First-principles data

crystal, symmetry, method, result
manganese neptunium selenide MnNpSe4, P2/m, r2SCAN+rVV10, distance between the nearest manganese and selenium atoms 2.54 Å; distance between the nearest neptunium and selenium atoms 2.77 Å
Tl2CdFeF6, Immm, r2SCAN+U, distance between the nearest iron and fluorine atoms 2.05 Å; distance between the nearest cadmium and fluorine atoms 2.21 Å; distance between the nearest thallium and fluorine atoms 3.00 Å
scandium palladium silicide ScPd2Si2, Cmc21, r²SCAN, distance between the nearest palladium and silicon atoms 2.33 Å; distance between the nearest scandium and silicon atoms 2.88 Å
intermetallic Sc5Mg2RuRh2, P4/mbm, r²SCAN, distance between the nearest scandium and rhodium atoms 2.62 Å; distance between the nearest scandium and ruthenium atoms 2.78 Å; distance between the nearest magnesium and rhodium atoms 2.94 Å
intermetallic Pd5Sn2, Ibam, r²SCAN, distance between the nearest palladium and tin atoms 2.67 Å
intermetallic Pd3Au2Al4, C2/m, r²SCAN, distance between the nearest palladium and aluminum atoms 2.56 Å; distance between the nearest gold and aluminum atoms 2.68 Å
intermetallic AuGaAl, P42/mmc, r²SCAN, distance between the nearest gold and aluminum atoms 2.61 Å; distance between the nearest gold and gallium atoms 2.61 Å
rubidium chromium vanadium oxide RbCrV2O7, P2/c, r2SCAN+U, distance between the nearest vanadium and oxygen atoms 1.60 Å; distance between the nearest chromium and oxygen atoms 1.95 Å; distance between the nearest rubidium and oxygen atoms 2.91 Å